Relaxed structures from a DFT study of Ga on As's site next to N on As's site in GaAs (F-43m)

They can include metastable forms and reference structures, such as a clean host or a free molecule. Learned potentials proposed many of the starting structures, and made any amorphous part.

A periodic cell (As126Ga129N, charge -1, net moment 1 μB), relaxed in DD-r2SCAN (8.6% exact exchange):
256
Lattice="-11.3152 11.3152 11.3152 11.3152 -11.3152 11.3152 11.3152 11.3152 -11.3152" pbc="T T T"
Ga 11.309 8.506 -8.481
As 7.074 7.077 -7.075
As 12.728 7.081 -7.073
As 9.9 9.925 -7.072
As 7.152 12.814 -7.071
Ga 5.661 5.662 -5.659
Ga 11.322 5.662 -5.656
Ga 8.496 8.499 -5.668
Ga 5.713 11.374 -5.664
As 7.081 9.915 -4.253
As 12.739 4.246 -4.234
As 4.248 7.079 -4.247
As 9.903 7.077 -4.246
As 4.251 12.735 -4.247
Ga 8.492 11.374 -2.885
Ga 5.698 14.149 -2.87
Ga 5.655 2.837 -2.827
Ga 2.828 5.668 -2.823
Ga 8.487 5.662 -2.832
Ga 14.163 5.658 -2.811
Ga 5.663 8.496 -2.835
Ga 11.318 8.492 -2.829
Ga 2.839 11.31 -2.829
Ga 2.827 16.978 -2.823
As 1.418 1.446 -1.399
As 7.068 1.417 -1.412
As 18.38 1.413 -1.41
As 4.243 4.249 -1.415
As 9.9 4.243 -1.416
As 15.589 4.247 -1.383
As 7.075 7.079 -1.419
As 12.732 7.073 -1.41
As 4.237 9.886 -1.409
As 9.899 9.936 -1.448
As 1.417 12.72 -1.413
As 7.075 12.735 -1.423
As 4.265 15.557 -1.437
As 1.414 18.399 -1.406
Ga 5.644 0.019 0.016
Ga 8.481 2.832 0.003
Ga 14.148 2.83 0.002
Ga 19.803 2.809 0.019
Ga 2.777 2.928 0.049
Ga 5.651 5.668 0.001
Ga 11.314 5.659 0
Ga 2.823 8.448 0.006
Ga 8.489 8.508 -0.022
Ga 0.002 11.295 0.004
Ga 5.657 11.31 -0.01
Ga 2.843 14.14 -0.014
Ga 0.004 16.979 0.007
Ga -0.006 0.087 0.06
As 1.403 -1.385 1.425
As 7.069 -1.408 1.415
As 18.383 -1.408 1.417
As 4.225 1.448 1.41
As 9.901 1.406 1.406
As 15.561 1.418 1.416
As 7.067 4.245 1.417
As 12.729 4.244 1.416
As 4.24 7.054 1.44
As 9.897 7.082 1.403
As 1.412 9.878 1.416
As 7.074 9.905 1.411
As -1.412 12.721 1.416
As 4.241 12.72 1.411
As 1.424 15.556 1.405
As 7.066 15.559 1.415
As -1.413 18.396 1.416
As -1.402 1.514 1.518
Ga 1.313 4.261 1.518
As -1.406 6.964 1.475
Ga 5.634 -2.8 2.832
Ga 11.317 -2.831 2.83
Ga 16.973 -2.823 2.826
Ga 8.488 -0.001 2.832
Ga 14.148 0.003 2.827
Ga 19.802 0.027 2.811
Ga 2.769 0.087 2.834
Ga 5.652 2.829 2.843
Ga 11.313 2.826 2.826
Ga 16.989 2.827 2.826
Ga 2.851 5.558 2.842
Ga 8.483 5.66 2.826
Ga 14.147 5.651 2.838
Ga 0.011 8.431 2.819
Ga 5.655 8.479 2.822
Ga 11.313 8.485 2.826
Ga -2.819 11.3 2.838
Ga 2.824 11.295 2.826
Ga 8.484 11.316 2.826
Ga 0.006 14.14 2.822
Ga 5.651 14.138 2.826
Ga 2.822 16.979 2.825
Ga -0.238 3.206 3.065
Ga -2.619 5.453 3.065
As 7.055 -4.229 4.239
As 12.74 -4.233 4.247
As 4.206 -1.369 4.235
As 9.902 -1.416 4.244
As 15.591 -1.379 4.245
As 7.078 1.411 4.249
As 12.73 1.416 4.243
As 1.311 1.515 4.23
As 9.9 4.244 4.247
As 15.568 4.243 4.248
As 1.354 6.965 4.236
As 7.074 7.071 4.249
As 12.728 7.072 4.245
As -1.408 9.87 4.237
As 4.209 9.858 4.247
As 9.899 9.899 4.241
As -4.239 12.726 4.242
As 1.412 12.721 4.24
As 7.055 12.715 4.242
As -1.408 15.56 4.237
As 4.23 15.556 4.234
As 4.283 4.233 4.301
N -1.483 4.277 4.311
As -4.179 7.002 4.254
Ga -0.236 5.454 5.447
Ga -2.632 3.069 5.46
Ga 2.761 8.42 5.65
Ga -0.009 11.3 5.648
Ga 5.64 16.975 5.644
Ga 11.318 -5.655 5.66
Ga 2.827 -2.813 5.656
Ga 8.483 -2.83 5.658
Ga 14.166 -2.807 5.655
Ga 0.017 0.027 5.656
Ga 5.652 0.002 5.662
Ga 11.317 0.001 5.659
Ga 2.81 2.81 5.655
Ga 8.49 2.821 5.669
Ga 14.147 2.834 5.656
Ga 5.683 5.647 5.684
Ga -5.653 5.667 5.671
Ga 11.313 5.663 5.667
Ga -2.838 8.476 5.666
Ga 8.486 8.485 5.66
Ga -5.66 11.315 5.66
Ga 5.632 11.289 5.655
Ga 11.312 11.314 5.656
Ga -2.825 14.145 5.653
Ga 2.823 14.139 5.656
Ga 8.474 14.136 5.653
As -1.416 1.498 6.991
As -4.187 4.25 7.015
As 1.331 4.24 6.989
As -1.425 7.002 7.007
As 7.045 15.554 7.049
As 12.727 -7.071 7.076
As 4.242 -4.237 7.072
As 9.895 -4.244 7.07
As 1.412 -1.408 7.075
As 7.069 -1.419 7.078
As 12.732 -1.411 7.07
As 4.239 1.413 7.079
As 9.901 1.399 7.089
As 7.095 4.239 7.099
As 12.729 4.244 7.077
As -7.076 7.077 7.078
As 4.233 7.062 7.065
As 9.905 7.086 7.089
As -4.246 9.902 7.075
As 1.403 9.889 7.067
As 7.066 9.896 7.075
As -7.075 12.732 7.075
As -1.414 12.726 7.068
As 4.235 12.722 7.072
As 9.894 12.726 7.065
As -4.239 15.56 7.068
Ga 2.772 5.649 8.428
Ga -0.009 8.437 8.439
Ga 11.3 -8.487 8.49
Ga 8.46 -5.668 8.461
Ga 5.661 -2.836 8.499
Ga 11.322 -2.837 8.489
Ga 2.832 -0.003 8.492
Ga 8.489 -0.026 8.511
Ga 0.002 2.828 8.469
Ga 5.656 2.824 8.491
Ga 11.318 2.823 8.493
Ga -2.842 5.667 8.481
Ga 8.5 5.66 8.504
Ga -5.666 8.497 8.495
Ga 5.645 8.479 8.483
Ga 11.312 8.515 8.51
Ga -2.832 11.315 8.489
Ga 2.819 11.305 8.482
Ga 8.481 11.317 8.491
Ga 0 14.143 8.484
Ga 5.653 14.139 8.488
As 9.843 -7.084 9.861
As 7.079 -4.253 9.911
As 12.705 -4.262 9.904
As 9.897 -1.458 9.935
As 4.245 -1.419 9.908
As 1.412 1.418 9.897
As 7.072 1.407 9.909
As -1.419 4.243 9.891
As 4.211 4.247 9.869
As 9.91 4.241 9.913
As -4.25 7.077 9.904
As 1.402 7.06 9.89
As 7.072 7.078 9.902
As -7.079 9.918 9.907
As -1.414 9.873 9.874
As 4.235 9.896 9.899
As 9.908 9.946 9.937
As 1.414 12.728 9.9
Ga 11.302 -5.758 11.292
Ga 2.838 -2.836 11.324
Ga 0.001 0.003 11.311
Ga 5.662 -0.01 11.325
Ga -2.828 2.834 11.312
Ga 2.827 2.829 11.311
Ga 8.488 2.824 11.32
Ga -5.664 5.663 11.317
Ga -0.01 5.651 11.312
Ga 5.64 5.658 11.296
Ga -8.497 8.511 11.325
Ga -2.833 8.489 11.316
Ga 2.82 8.479 11.306
Ga 8.487 8.502 11.316
Ga -0.003 11.299 11.3
Ga 5.652 11.312 11.312
Ga 5.716 -5.666 11.372
Ga 8.495 -2.896 11.382
As 4.254 -4.255 12.741
As 1.417 -1.417 12.729
As 7.078 -1.427 12.74
As -1.414 1.417 12.729
As 4.244 1.413 12.729
As 1.413 4.244 12.73
As 7.063 4.246 12.719
As -7.081 7.084 12.73
As -1.417 7.072 12.731
As 4.238 7.073 12.726
As 1.415 9.898 12.727
As 7.155 -7.075 12.812
Ga 2.844 -0.016 14.146
Ga 0.002 2.826 14.146
Ga 5.66 2.828 14.144
Ga -2.839 5.663 14.146
Ga 2.828 5.659 14.145
Ga 8.484 5.662 14.137
Ga 5.704 -2.878 14.152
As 4.27 -1.443 15.557
As 1.423 1.406 15.558
As -1.419 4.244 15.558
As 4.245 4.243 15.559
Ga 2.827 -2.827 16.976
Ga 2.826 2.832 16.977
As 1.414 -1.408 18.39
Ga 2.813 0.018 19.814

A periodic cell (As126Ga129N, charge -2), relaxed in DD-r2SCAN (8.6% exact exchange):
256
Lattice="-11.3152 11.3152 11.3152 11.3152 -11.3152 11.3152 11.3152 11.3152 -11.3152" pbc="T T T"
As 7.068 7.081 -7.067
As 9.898 9.899 -7.068
Ga 11.312 5.655 -5.651
Ga 14.145 8.478 -5.662
Ga 8.478 14.138 -5.659
Ga 5.654 5.68 -5.634
Ga 8.479 8.494 -5.644
Ga 5.649 11.319 -5.65
Ga 11.3 11.319 -5.643
As 15.561 7.033 -4.279
As 7.071 4.248 -4.239
As 4.246 7.108 -4.204
As 9.898 7.077 -4.239
As 7.061 9.911 -4.226
As 4.244 12.728 -4.226
As 9.872 12.729 -4.216
As 4.242 18.361 -4.216
Ga 11.314 2.831 -2.833
Ga 16.949 2.829 -2.826
Ga 2.823 5.662 -2.824
Ga 8.476 5.673 -2.818
Ga 14.138 5.653 -2.833
Ga 5.649 8.545 -2.757
Ga 11.313 8.496 -2.831
Ga 2.827 11.308 -2.799
Ga 8.44 11.325 -2.777
Ga 5.667 14.152 -2.814
Ga 2.84 16.924 -2.779
As 4.241 4.23 -1.428
As 9.896 4.249 -1.415
As 15.556 4.257 -1.401
As 1.417 7.079 -1.409
As 7.063 7.084 -1.398
As 12.726 7.076 -1.417
As 9.905 9.912 -1.418
As 1.426 18.373 -1.403
As 4.239 9.981 -1.317
As 1.494 12.724 -1.323
As 7.002 12.735 -1.342
As 4.247 15.49 -1.346
Ga 0.008 -0.005 0.006
Ga 5.659 0.005 -0.002
Ga 11.314 0.004 -0.003
Ga 2.819 2.831 -0.006
Ga 8.482 2.834 0.003
Ga 14.134 2.835 -0.002
Ga 19.797 2.826 -0.005
Ga 5.633 5.655 0
Ga 11.291 5.683 0.005
Ga 2.815 8.502 0.032
Ga 8.436 8.562 0.001
Ga 0.013 11.284 0.001
Ga 0.062 16.909 0.012
Ga 5.667 16.959 -0.008
Ga 5.455 11.543 0.233
Ga 3.074 13.925 0.219
As 1.422 -1.417 1.423
As 7.065 -1.413 1.422
As -1.414 1.413 1.414
As 4.243 1.42 1.417
As 9.901 1.415 1.416
As 15.558 1.412 1.409
As 1.415 4.247 1.415
As 7.074 4.249 1.414
As 12.717 4.255 1.414
As -1.385 7.103 1.418
As 4.263 7.074 1.404
As 9.864 7.105 1.41
As 12.725 9.902 1.416
As 1.487 10.001 1.424
As 7 9.961 1.408
As -1.397 12.729 1.415
As 9.888 12.729 1.415
N 4.277 12.782 1.362
As 1.494 15.467 1.421
As 7.002 15.486 1.409
As -1.381 18.352 1.412
As 4.244 18.37 1.417
Ga 3.182 11.503 2.642
Ga 5.455 13.911 2.601
Ga 16.973 -2.827 2.826
Ga 2.828 0.005 2.836
Ga 8.485 0.004 2.834
Ga 14.143 -0.007 2.824
Ga 19.8 -0.005 2.825
Ga -0.001 2.832 2.825
Ga 5.66 2.843 2.837
Ga 11.323 2.823 2.834
Ga 16.974 2.831 2.824
Ga -2.81 5.675 2.823
Ga 2.831 5.689 2.819
Ga 8.496 5.654 2.846
Ga 14.139 5.659 2.832
Ga 0.074 8.534 2.82
Ga 11.298 8.491 2.833
Ga -2.812 11.318 2.826
Ga 8.447 11.315 2.83
Ga 2.827 16.943 2.836
Ga -2.83 16.977 2.834
Ga 0.002 19.793 2.832
Ga 5.615 8.537 2.884
Ga 0.013 14.143 2.86
As 1.487 12.72 4.143
As 12.733 -4.238 4.243
As 4.243 -1.415 4.244
As 9.898 -1.418 4.246
As 15.559 -1.415 4.244
As 12.737 1.406 4.246
As 18.38 1.407 4.242
As -1.427 4.232 4.242
As 9.92 4.231 4.249
As 15.558 4.243 4.244
As 4.244 4.26 4.242
As -4.236 7.077 4.244
As 7.086 7.064 4.22
As 12.723 7.07 4.248
As -1.392 9.91 4.235
As 9.884 9.902 4.242
Ga 4.253 9.982 4.162
As -4.238 12.73 4.243
As 7 12.736 4.183
As 4.239 15.462 4.163
As -1.422 15.569 4.244
As 1.416 18.378 4.242
As 1.406 1.418 4.253
As 7.082 1.422 4.256
As 1.407 7.069 4.254
Ga 2.857 8.613 5.531
Ga -0.005 5.659 5.635
Ga -2.808 8.495 5.649
Ga 0.074 11.324 5.61
Ga 5.615 11.26 5.607
Ga 2.815 14.113 5.642
Ga 8.436 14.143 5.582
Ga 5.649 16.902 5.599
Ga 8.479 -2.842 5.65
Ga 14.145 -2.825 5.666
Ga 5.658 0.003 5.656
Ga 11.318 -0.003 5.667
Ga 2.831 2.845 5.653
Ga 8.507 2.833 5.683
Ga 14.153 2.82 5.666
Ga -5.653 5.659 5.658
Ga 5.659 5.693 5.658
Ga 11.32 5.65 5.673
Ga 8.463 8.483 5.661
Ga 14.141 8.47 5.675
Ga -5.654 11.312 5.654
Ga 11.298 11.311 5.654
Ga -2.823 14.147 5.662
As 4.212 7.117 7.027
As -1.385 12.726 7.041
As 9.864 12.734 7.039
As 12.726 -7.069 7.068
As 9.898 -4.247 7.068
As 1.418 -1.414 7.068
As 7.068 -1.419 7.063
As 12.732 -1.413 7.082
As 4.244 1.421 7.07
As 9.934 1.417 7.107
As -4.243 4.244 7.072
As 12.741 4.232 7.086
As 1.413 4.254 7.068
As 7.073 4.251 7.072
As -1.408 7.075 7.069
As 9.903 7.07 7.074
As -4.236 9.9 7.067
As 1.407 9.89 7.075
As 7.086 9.924 7.081
As 12.723 9.897 7.074
As 4.264 12.74 7.071
As 7.064 15.542 7.06
As 1.417 15.553 7.065
Ga 8.476 -5.668 8.471
Ga 5.654 -2.852 8.464
Ga 11.312 -2.835 8.489
Ga 2.832 0.003 8.483
Ga 8.485 -0.005 8.482
Ga 0.003 2.836 8.481
Ga 5.663 2.835 8.486
Ga -2.823 5.665 8.479
Ga 2.849 5.686 8.458
Ga 8.497 5.652 8.493
Ga -5.653 8.486 8.485
Ga -0.005 8.51 8.485
Ga 5.659 8.486 8.451
Ga 11.32 8.471 8.494
Ga -2.81 11.321 8.47
Ga 2.831 11.325 8.455
Ga 8.496 11.299 8.49
Ga -5.661 14.138 8.48
Ga 11.377 2.817 8.55
As 9.896 -7.072 9.895
As 7.071 -4.248 9.896
As 4.245 -1.425 9.889
As 9.893 -1.415 9.891
As 1.417 1.417 9.899
As 7.073 1.414 9.9
As -1.414 4.246 9.898
As 9.914 4.231 9.913
As 4.241 4.251 9.893
As -4.243 7.072 9.9
As 1.413 7.077 9.89
As 7.073 7.072 9.893
As -7.072 9.9 9.901
As -1.427 9.902 9.912
As 4.244 9.902 9.884
As 9.92 9.895 9.913
As -4.236 12.729 9.891
As 1.415 12.73 9.898
As 7.074 12.73 9.895
Ga 5.654 -5.651 11.321
Ga 11.314 -5.653 11.313
Ga 2.825 -2.826 11.315
Ga 8.492 -2.833 11.312
Ga -0.005 0.012 11.32
Ga 5.66 -0.006 11.311
Ga -2.836 2.836 11.308
Ga 2.835 2.833 11.311
Ga 8.496 2.817 11.328
Ga 0.003 5.663 11.308
Ga 5.663 5.658 11.309
Ga -8.477 8.478 11.324
Ga -2.837 8.488 11.322
Ga 2.831 8.491 11.3
Ga 8.507 8.462 11.311
Ga 5.66 11.307 11.301
As 7.08 -7.062 12.731
As 4.241 -4.236 12.736
As 7.077 -1.414 12.73
As 4.245 1.412 12.732
As 1.417 4.245 12.727
As 7.073 4.244 12.73
As -1.443 7.045 12.731
As 4.244 7.074 12.724
As 1.406 9.891 12.726
As 7.082 9.889 12.722
Ga 5.661 -2.825 14.147
Ga 2.827 -0.005 14.149
Ga -0.005 2.825 14.132
Ga -2.875 5.606 14.135
Ga 2.832 5.661 14.141
Ga -5.666 8.479 14.141
Ga -0.015 8.472 14.14
Ga 5.66 2.833 14.15
As -1.411 4.247 15.547
As -4.254 7.055 15.549
As 4.241 -1.424 15.568
As 1.41 1.413 15.558
As 4.245 4.256 15.57
Ga 2.825 2.829 16.97
Ga -0.002 5.66 16.963
As 4.241 1.408 18.38
Ga 2.824 -0.003 19.8
Ga -0.024 2.824 19.777
As 1.402 1.415 21.205

A periodic cell (As126Ga129N, net moment 2 μB), relaxed in r2SCAN:
256
Lattice="-11.3358 11.3358 11.3358 11.3358 -11.3358 11.3358 11.3358 11.3358 -11.3358" pbc="T T T"
Ga 11.313 11.339 -11.301
Ga 11.328 8.514 -8.501
Ga 8.518 11.334 -8.508
As 7.117 7.117 -7.083
As 12.751 7.094 -7.082
As 9.996 9.995 -7.082
As 7.098 12.751 -7.083
Ga 5.687 5.689 -5.671
Ga 11.342 5.669 -5.671
Ga 8.555 8.554 -5.671
Ga 5.672 11.342 -5.674
As 7.091 4.257 -4.254
As 4.257 7.091 -4.255
As 9.927 7.093 -4.257
As 7.096 9.928 -4.26
As 4.252 12.755 -4.252
As 12.753 4.25 -4.248
Ga 11.34 8.541 -2.873
Ga 8.555 11.34 -2.886
Ga 11.334 2.833 -2.831
Ga 17.027 2.832 -2.811
Ga 8.506 5.676 -2.837
Ga 14.172 5.667 -2.83
Ga 5.676 8.508 -2.84
Ga 5.671 14.171 -2.833
Ga 2.833 17.023 -2.814
As 7.049 1.415 -1.383
As 12.752 1.417 -1.414
As 18.46 1.424 -1.381
As 4.252 4.257 -1.424
As 9.915 4.253 -1.417
As 15.593 4.25 -1.411
As 7.086 7.088 -1.42
As 12.751 7.108 -1.44
As 4.257 9.923 -1.423
As 9.927 9.925 -1.425
As 1.416 12.753 -1.417
As 7.117 12.751 -1.448
As 4.251 15.59 -1.412
As 1.42 18.453 -1.383
Ga 11.335 -0.003 0.002
Ga 17.014 0.001 0.002
Ga 2.859 2.809 -0.025
Ga 8.496 2.834 0.003
Ga 14.174 2.834 0.002
Ga 0.075 5.62 0.048
Ga 5.669 5.669 0
Ga 11.336 5.682 -0.014
Ga 2.83 8.504 -0.012
Ga 8.506 8.505 -0.008
Ga 5.687 11.34 -0.021
Ga 2.834 14.169 0.001
Ga -0.002 17.008 0.002
Ga 5.615 0.002 0.055
As 7.074 -1.411 1.43
As 18.424 -1.419 1.419
As 9.917 1.417 1.418
As 15.591 1.416 1.418
As 7.077 4.248 1.42
As 12.752 4.26 1.408
As -1.402 7.071 1.408
As 4.252 7.092 1.411
As 9.915 7.086 1.415
As 1.416 9.918 1.416
As 7.091 9.922 1.411
As 12.753 9.916 1.419
As 4.26 12.75 1.407
As 1.415 15.586 1.418
As -1.417 18.424 1.419
As 4.239 18.43 1.428
As 1.41 -1.337 1.504
As -1.329 1.431 1.523
As 4.161 1.412 1.511
Ga 1.375 4.142 1.527
Ga 5.616 -2.788 2.841
Ga 11.335 -2.834 2.833
Ga 17.007 -2.834 2.833
Ga 8.497 0.006 2.842
Ga 14.171 -0.004 2.828
Ga 5.651 2.836 2.832
Ga 11.336 2.84 2.828
Ga 17.014 2.828 2.841
Ga -2.761 5.608 2.836
Ga 8.496 5.665 2.834
Ga 14.174 5.666 2.834
Ga -0.006 8.496 2.83
Ga 5.673 8.508 2.836
Ga 11.334 8.5 2.835
Ga -2.836 11.335 2.834
Ga 2.835 11.337 2.828
Ga 8.503 11.336 2.836
Ga -0.005 14.168 2.83
Ga 5.666 14.17 2.833
Ga -2.834 17.007 2.833
Ga 2.825 17.006 2.842
Ga 2.859 5.693 2.859
Ga 2.614 0.196 3.086
Ga 0.348 2.577 3.091
As 7.054 -4.223 4.249
As 15.588 -1.416 4.249
As 12.755 1.422 4.246
As -1.329 4.145 4.237
As -4.211 7.049 4.244
As 12.752 -4.251 4.251
As 4.181 -1.353 4.264
As 9.918 -1.416 4.251
N 1.437 1.344 4.324
As 7.071 1.414 4.254
As 4.161 4.157 4.256
As 9.917 4.25 4.251
As 15.591 4.251 4.252
As 1.398 7.078 4.261
As 7.049 7.051 4.253
As 12.752 7.082 4.251
As -1.419 9.918 4.253
As 4.247 9.918 4.251
As 9.906 9.906 4.254
As -4.253 12.753 4.252
As 1.416 12.752 4.253
As 7.083 12.752 4.251
As -1.417 15.587 4.251
As 4.249 15.585 4.252
Ga 0.226 0.186 5.482
Ga 2.614 2.582 5.472
Ga 5.666 -5.667 5.669
Ga 11.333 -5.667 5.669
Ga 2.839 -2.831 5.682
Ga 8.498 -2.834 5.667
Ga 14.17 -2.831 5.666
Ga 5.658 -0.01 5.678
Ga 11.337 0.004 5.664
Ga -2.818 2.84 5.67
Ga 8.497 2.826 5.662
Ga 14.171 2.84 5.672
Ga -0.023 5.633 5.665
Ga 5.615 5.613 5.666
Ga -5.658 5.666 5.668
Ga 11.335 5.666 5.671
Ga -2.833 8.494 5.669
Ga 2.829 8.503 5.669
Ga 8.482 8.482 5.67
Ga -5.668 11.332 5.668
Ga -0.007 11.336 5.673
Ga 5.668 11.336 5.672
Ga 11.329 11.331 5.668
Ga -2.832 14.168 5.668
Ga 2.838 14.168 5.675
As 1.422 -1.362 7.03
As -1.339 1.414 7.009
As 4.181 1.404 7.022
As 1.41 4.164 7.005
As 7.086 -7.085 7.087
As 12.752 -7.084 7.086
As 4.253 -4.254 7.09
As 9.916 -4.252 7.086
As 7.084 -1.42 7.088
As 12.752 -1.413 7.082
As 9.918 1.417 7.084
As -4.248 4.249 7.087
As 7.074 4.238 7.079
As 12.755 4.262 7.097
As -7.082 7.086 7.088
As -1.417 7.077 7.085
As 4.238 7.07 7.076
As 9.914 7.081 7.088
As -4.255 9.916 7.09
As 1.412 9.921 7.09
As 7.081 9.914 7.088
As 12.748 9.914 7.083
As -1.43 12.75 7.098
As 4.262 12.755 7.099
As 9.917 12.751 7.086
Ga 2.824 5.608 8.447
Ga 11.33 -8.498 8.508
Ga 8.507 -5.674 8.509
Ga 14.166 -5.656 8.5
Ga 5.671 -2.839 8.507
Ga 11.335 -2.832 8.5
Ga 2.839 -0.014 8.499
Ga 8.498 0.001 8.502
Ga 14.17 0.002 8.499
Ga -0.008 2.833 8.49
Ga 5.616 2.827 8.456
Ga 11.335 2.835 8.502
Ga -2.838 5.668 8.504
Ga 8.492 5.663 8.499
Ga -5.674 8.506 8.512
Ga -0.004 8.494 8.501
Ga 5.662 8.492 8.498
Ga 11.332 8.503 8.51
Ga -2.854 11.334 8.522
Ga 2.837 11.336 8.506
Ga 8.503 11.335 8.51
Ga -5.663 14.168 8.496
As 9.934 -7.076 9.933
As 7.09 -4.255 9.923
As 12.743 -4.251 9.92
As 4.253 -1.421 9.923
As 9.916 -1.418 9.92
As 1.415 1.414 9.91
As 7.054 1.419 9.892
As -1.417 4.249 9.916
As 4.239 4.24 9.91
As 9.915 4.251 9.917
As -4.256 7.087 9.924
As 1.42 7.051 9.887
As 7.08 7.08 9.917
As -7.098 9.928 9.934
As -1.422 9.916 9.923
As 4.254 9.916 9.918
As 9.919 9.919 9.927
Ga 5.683 -5.676 11.344
Ga 2.836 -2.838 11.337
Ga 8.507 -2.841 11.342
Ga 0.006 0.003 11.335
Ga 5.666 -0.001 11.335
Ga 11.333 -0.001 11.335
Ga -2.834 2.835 11.333
Ga 2.825 2.826 11.333
Ga 8.483 2.833 11.32
Ga -5.675 5.676 11.343
Ga -0.002 5.666 11.332
Ga 5.661 5.661 11.328
Ga -2.844 8.505 11.341
Ga 2.833 8.482 11.317
Ga 8.498 8.5 11.336
Ga 8.575 -8.503 11.396
Ga -8.512 8.557 11.396
As 9.908 1.418 12.744
As 4.251 7.08 12.75
As 1.419 9.907 12.742
As 7.103 -7.095 12.763
As 4.258 -4.257 12.754
As 7.086 -1.418 12.753
As -1.417 1.417 12.753
As 4.249 1.416 12.755
As -4.255 4.253 12.752
As 1.415 4.251 12.753
As 7.081 4.252 12.751
As -1.421 7.087 12.753
Ga 5.691 -2.856 14.172
Ga 2.838 -0.007 14.172
Ga -0.005 2.838 14.172
Ga 5.666 2.835 14.17
Ga -2.853 5.684 14.171
Ga 2.834 5.668 14.17
As 4.262 -1.43 15.585
As 1.416 1.415 15.587
As -1.428 4.26 15.586
As 4.26 4.262 15.59
Ga 2.837 -2.838 17.004
Ga -2.836 2.834 17.005
Ga 2.835 2.84 17.003
As 4.247 1.417 18.421
Ga 2.829 -0.001 19.837
As 1.398 1.407 21.262
